Calculated properties

Hf$_2$TiMo$_9$ [Immm, orthorhombic] was studied in GGA-PBEsol, where its N(E) within ~0.4 eV of E$_F$ equals 0.677 states/eV per atom, its VRH shear modulus G equals 89.30 GPa, its modulus of elasticity (Hill average) equals 236.7 GPa, its maximum zone-centre vibrational frequency of the computational cell equals 271.5 cm-1, its energy relative to the composition-weighted average of TiMo$_3$ and HfMo$_3$ in their Immm forms equals 5.092 meV/atom and its isotropic Poisson ratio (VRH) equals 0.325.